CCSD(T)//ωB97X-D3(BJ) predicts that the dissociation of an isolated AlHI molecule into AlH and I⁻ upon capture of a free electron (remark: not checked against measurements) has a thermochemical threshold energy at 0 K of -0.83 eV.
ωB97M-V//ωB97X-D3(BJ) gives the gas-phase dissociative electron attachment e⁻ + GaMe2(NEt2) → GaMe2 + NEt2⁻ (remark: not checked against measurements) a thermochemical threshold energy at 0 K of 2.70 eV.
B2GP-PLYP-D3(BJ)//ωB97X-D3(BJ) predicts that dissociative electron ionisation of an isolated YS molecule into Y⁺, neutral S and 2 outgoing electrons (remark: not checked against measurements; a ground state's spin is unsure) has a thermochemical threshold energy at 0 K of 11.55 eV.
B2GP-PLYP-D3(BJ)//ωB97X-D3(BJ) predicts that the gas-phase dissociative electron attachment e⁻ + Si(CH2Ph)F3 → SiF3⁻ + CH2Ph (remark: not checked against measurements; spin-contaminated) has a thermochemical threshold energy at 0 K of 1.53 eV.